## Sc3In2Te6 (space group C2/m), (110) surface, 17.8 Å film
HSE06 results
remark: doubtful: it includes the strain energy of another functional's geometry
surface energy σ: 0.3 J m⁻²

## Sc₅Sb₄S (space group I4/mmm), (110) slab, 11.4 Å film
PET-MAD-S 1.6 (machine-learned potential) results
surface energy σ: 0.5 J m⁻²

## NiAu2CuSn2 (space group Immm), (100) surface, 7.9 Å film
SCAN+rVV10 results
remark: doubtful: it includes the strain energy of another functional's geometry
surface energy σ: 1.1 J m⁻²

## Ta4Mn (space group I4/m), (110) surface, 10.2 Å film
PBEsol results
surface energy σ: 2.9 J m⁻²

## TaNbN (space group P-3m1), (10-10) surface, 10.7 Å film
HSE06 results
remark: doubtful: it includes the strain energy of another functional's geometry
surface energy σ: 3.2 J m⁻²

## SrYGa₄ (space group I4̄m2), (100) slab, 8.4 Å film
HSE06 results
remark: doubtful: it includes the strain energy of another functional's geometry
surface energy σ: 1.0 J m⁻²

## NiCu₅Al₄ (space group Cm), (010) slab, 8.1 Å film
N12 results
remark: doubtful: it includes the strain energy of another functional's geometry
surface energy σ: 1.6 J m⁻²

## MgRh₂Zn₂ (space group P4/mbm), (100) slab, 3.4 Å film
PET-OMat-S (machine-learned potential) results
surface energy σ: 1.2 J m⁻²